{"formula": "Fm-3m Al(100) on P-421m AgYTe2(001)", "xc": "r²SCAN+rVV10", "minimum atom–atom distance between film and substrate [Å]": 2.83, "interface dipole [eV]": 0.133}
{"formula": "P6₃/mmc CrSb (0001) grown on P6₃/mmc InSe (0001)", "xc": "r²SCAN+rVV10", "minimum atom–atom distance between film and substrate [Å]": 2.63, "interface dipole [eV]": -1.73}
{"formula": "P6₃/mmc NbSe₂ (0001) grown on Pnma CuSbS₂ (001)", "xc": "r²SCAN+rVV10", "minimum atom–atom distance between film and substrate [Å]": 3.21, "interface dipole [eV]": 1.34}
{"formula": "Pnna BiNbO₄ (110) grown on Fd3̄m C (111)", "xc": "r²SCAN+rVV10", "minimum atom–atom distance between film and substrate [Å]": 1.39}
{"formula": "P6₃/mcm Hf₅Si₃ (101̄0) grown on I4̄2m Cu₂HgGeS₄ (001)", "xc": "r²SCAN+rVV10", "minimum atom–atom distance between film and substrate [Å]": 2.28, "interface dipole [eV]": -1.28}
{"formula": "P-31c Ti6O(0001) on R-3c FeBO3(0001)", "xc": "r²SCAN+rVV10", "minimum atom–atom distance between film and substrate [Å]": 2.04}
{"formula": "Im3̄m K (111) grown on P6₃mc ZnS (101̄0) [4H polytype], lattice match 3", "xc": "r²SCAN+rVV10", "minimum atom–atom distance between film and substrate [Å]": 2.98, "interface dipole [eV]": -2.51}
{"formula": "P6₃/mmc Mg (101̄0) grown on Pmn2₁ Cu₃PSe₄ (110)", "xc": "r²SCAN+rVV10", "minimum atom–atom distance between film and substrate [Å]": 2.58, "interface dipole [eV]": -0.846}